DFT results

BiInSb2Se6 (Cm, no. 8); rVV10; lowest zone-centre optic mode frequency (negative when imaginary): 41.93 cm^-1
InRhF6 (R-3, no. 148), nickel atom occupying a rhodium lattice site (Ni_Rh), site fraction 1/4; PBEsol (remark: doubtful: the moment doesn't fit the electron count, so bands are partly filled on this k-mesh); calculated max. energy gap near E_F: 1.360 eV; calculated HOMO-LUMO gap: 0.000 eV
RhPtAg (P4/nmm, no. 129); PBEsol; density of states N(E) averaged over approximately E_F ± 0.4 eV: 0.947 states/eV per atom
Pb2SnSTe2 (P-3m1), N substituting for S, 1 in 4; r2SCAN; unit cell dimension a: 4.392 Å; unit-cell parameter c: 11.03 Å; mean dopant–neighbour distance over the 6 closest atoms: 2.822 Å; atomic volume change ΔΩ/Ω_0: -1.488 %
Hf2TaSnS8 (P3m1), Sb substituting for Hf (site 2 of 2), 1 in 8; optB88-vdW; density of states N(E) averaged over approximately E_F ± 0.4 eV: 0.212 states/eV per atom
SrIrCuZn (R3m), (11-20) surface, 4.3 Å film; mBEEF; density of states N(E) averaged over approximately E_F ± 0.2 eV: 0.506 states/eV per atom
Nb5C4N (R-3m, no. 166), oxygen atom occupying a nitrogen lattice site (O_N), site fraction 1/4; HSE06 (remark: doubtful); substitution energy E_sub: -1.7 eV
LiC2HO2 (P-1, no. 2); HSE06@PBE; calculated direct band gap: 4.725 eV